Simulation summary

4H-SiC (space group P63mc), Mg on Si's site next to Mg on Si's site, 4H polytype, charge 0, spin 2, on the hexagonal site of Si and the quasi-cubic site of Si, about C1 symmetry
functional: r2SCAN on HSE06 geometries
remark: a state with opposed spins is lower; the ground state is unsure
total spin population on the C atoms: 3.70 electrons
total spin population on the Mg atoms: 0.20 electrons
total spin population on the Si atoms: 0.10 electrons